DFT results

compound & space group & case & functional & remark & energy relative to the wurtzite structure [meV/atom] \\
\hline
sphalerite (zinc monosulfide) & - & - & CHGNet 0.3.0 (machine-learned potential) & - & -4.64 \\
wurtzite CdO & P63mc & started as Cmc21 & LDA & - & 0.000 \\
LiBr & Pm-3m & - & WC & doubtful: it includes the strain energy of another functional's geometry & 236.6 \\
GaSb & I-4m2 & - & WC & doubtful: it includes the strain energy of another functional's geometry & 118.1 \\